Calculated properties

## Cs₃PS₃ in R3m, -0.75% strain applied along the [1-100] axis
TM results
total energy per atom referenced to zero strain: 0.149 meV atom⁻¹
uniaxial tensile stress (negative in compression): -0.168 GPa

## Al₄PAs₂Sb in I-42m, +2% strain applied along the [100] axis
PET-OMat-S (machine-learned potential) results
total energy per atom referenced to zero strain: 2.147 meV atom⁻¹
uniaxial tensile stress (negative in compression): 1.434 GPa

## Mg₂CdZnTe₄ in Pmm2, +1.12% [010]/[100] shear strain
DFT-PBEsol results
total energy per atom referenced to zero strain: 0.108 meV atom⁻¹
shear stress: 0.096 GPa

## Ti₃MoIr₂ in Cmmm, biaxially strained by +0.5% in the (001) plane
MACE-MPA-0 (machine-learned potential) results
total energy per atom referenced to zero strain: 0.700 meV atom⁻¹
avg. in-plane stress (+ = tension): 1.483 GPa

## Cu₂Sc₂STe₃ in C2, biaxially strained by +0.5% in the (100) plane
DFT (r2SCAN) results
total energy per atom referenced to zero strain: 0.335 meV atom⁻¹
avg. in-plane stress (+ = tension): 0.452 GPa

## silver aluminum selenide in P-4m2, biaxially strained by +1.2% in the (001) plane
DFT (LDA) results
total energy per atom referenced to zero strain: 1.300 meV atom⁻¹
avg. in-plane stress (+ = tension): 0.715 GPa

## ordered Ge₀.₂₅Si₀.₇₅ in Pmma, +2% strain applied along the [100] axis
Tersoff (force field) results
total energy per atom referenced to zero strain: 3.568 meV atom⁻¹
uniaxial tensile stress (negative in compression): 2.797 GPa

## pyrite-type GeN2 in Pa-3, +1.5% biaxial strain in the (001) plane, other dimensions held
r2SCAN+D3(BJ) results
total energy per atom referenced to zero strain: 7.943 meV atom⁻¹
avg. in-plane stress (+ = tension): 9.596 GPa

## zinc-blende SiGe in F-43m, +2.4% shear strain between [001] and [110]
Tersoff (force field) results
total energy per atom referenced to zero strain: 2.662 meV atom⁻¹
shear stress: 1.669 GPa

## InAlPAs in Pmm2, biaxially strained by +1% in the (001) plane
DFT-PBEsol results
total energy per atom referenced to zero strain: 1.400 meV atom⁻¹
avg. in-plane stress (+ = tension): 0.940 GPa

## Al2PAs in P-4m2, -3% biaxial strain in the (110) plane
PBEsol+D3 results
total energy per atom referenced to zero strain: 14.85 meV atom⁻¹
avg. in-plane stress (+ = tension): -3.810 GPa

## NaLiCdO2 in C2/m, +1.5% biaxial strain in the (001) plane
r2SCAN+D3(BJ) results
total energy per atom referenced to zero strain: 2.298 meV atom⁻¹
avg. in-plane stress (+ = tension): 1.920 GPa

## BeZn₃Te₄ in P-43m, biaxially strained by +0.75% in the (111) plane
DFT-PBEsol results
total energy per atom referenced to zero strain: 0.918 meV atom⁻¹
avg. in-plane stress (+ = tension): 0.822 GPa

## ordered Sn₀.₅Ge₀.₅O in P4/nmm, +1% strain applied along the [100] axis
rVV10 results
total energy per atom referenced to zero strain: 0.032 meV atom⁻¹
uniaxial tensile stress (negative in compression): 0.061 GPa

## ordered Ga₀.₅Al₀.₅P in P-4m2, +2.25% [100]/[001] shear strain
DFT-PBEsol results
total energy per atom referenced to zero strain: 2.011 meV atom⁻¹
shear stress: 1.412 GPa

## Zr₃S₃Se₂Te in Cm, (001) biaxial strain, ε∥ = +1.5%, ε⊥ = 0
r2SCAN+D3(BJ)-ATM results
total energy per atom referenced to zero strain: 4.816 meV atom⁻¹
avg. in-plane stress (+ = tension): 1.981 GPa

## K₂BaSrI₆ in R3, biaxially strained by -0.5% in the (0001) plane
DFT-PBEsol results
total energy per atom referenced to zero strain: 0.117 meV atom⁻¹
avg. in-plane stress (+ = tension): -0.077 GPa

## CeSnO₄ in P4/mmm, biaxially strained by -4.5% in the (001) plane
rev-vdW-DF2 results
total energy per atom referenced to zero strain: 67.73 meV atom⁻¹
avg. in-plane stress (+ = tension): -20.15 GPa

## Li₇TaO₆ in R3, +1.2% strain applied along the [0001] axis
DFT (r2SCAN) results
total energy per atom referenced to zero strain: 0.635 meV atom⁻¹
uniaxial tensile stress (negative in compression): 1.855 GPa

## calcium peroxide in C2/c, (001) biaxial strain, ε∥ = -4.5%, ε⊥ = 0
DFT (r2SCAN) results
total energy per atom referenced to zero strain: 45.91 meV atom⁻¹
avg. in-plane stress (+ = tension): -13.94 GPa

## CuPt-ordered Ga₀.₅Al₀.₅As, biaxially strained by +1.5% in the (0001) plane
DFT (r2SCAN) results
total energy per atom referenced to zero strain: 5.216 meV atom⁻¹
avg. in-plane stress (+ = tension): 2.450 GPa

## RbAu₃Si in R3m, biaxially strained by +0.5% in the (11-20) plane
PET-OMat-S (machine-learned potential) results
total energy per atom referenced to zero strain: 0.298 meV atom⁻¹
avg. in-plane stress (+ = tension): 0.391 GPa

## Hf₂PtS₅Se in P3m1, +1% strain applied along the [1-100] axis
PET-MAD-S 1.6+D3(BJ) (machine-learned potential) results
total energy per atom referenced to zero strain: 0.889 meV atom⁻¹
uniaxial tensile stress (negative in compression): 1.355 GPa

## Si7C in P-4m2, -1.6% biaxial strain in the (110) plane
PET-OMAD-S (machine-learned potential) results
total energy per atom referenced to zero strain: 4.691 meV atom⁻¹
avg. in-plane stress (+ = tension): -2.820 GPa

## Sn3SeS5 in P3m1, -0.75% biaxial strain in the (0001) plane
rVV10 results
total energy per atom referenced to zero strain: 1.086 meV atom⁻¹
avg. in-plane stress (+ = tension): -0.974 GPa

## AgCuZnGeTe₄ in I-4, (001) biaxial strain, ε∥ = +1.5%, ε⊥ = 0
hybrid DFT (HSE06) results
total energy per atom referenced to zero strain: 4.051 meV atom⁻¹
avg. in-plane stress (+ = tension): 1.442 GPa

## KMg4Sb3 in R-3m, +3% biaxial strain in the (0001) plane, other dimensions held
WC results
total energy per atom referenced to zero strain: 14.59 meV atom⁻¹
avg. in-plane stress (+ = tension): 2.383 GPa

## Janus SnSSe in P3m1, +2% strain applied along the [11-20] axis
r2SCAN+D3(BJ) results
total energy per atom referenced to zero strain: 3.152 meV atom⁻¹
uniaxial tensile stress (negative in compression): 2.042 GPa

## GeSi₃C₃Sn in Cm, (010) biaxial strain, ε∥ = +1%, ε⊥ = 0
DFT-PBEsol results
total energy per atom referenced to zero strain: 2.970 meV atom⁻¹
avg. in-plane stress (+ = tension): 3.516 GPa

## Pt₃Au₆ZnHg₂ in Cmm2, biaxially strained by -1% in the (100) plane
DFT-PBEsol results
remark: doubtful
total energy per atom referenced to zero strain: 1.387 meV atom⁻¹

## double perovskite K₂LiAlH₆, (001) biaxial strain, ε∥ = +1.6%, ε⊥ = 0
WC results
total energy per atom referenced to zero strain: 1.103 meV atom⁻¹
avg. in-plane stress (+ = tension): 1.127 GPa

## Ag₂CdSiSe₃Te in Cm, biaxially strained by +3% in the (100) plane
DFT-PBEsol results
total energy per atom referenced to zero strain: 11.15 meV atom⁻¹
avg. in-plane stress (+ = tension): 2.295 GPa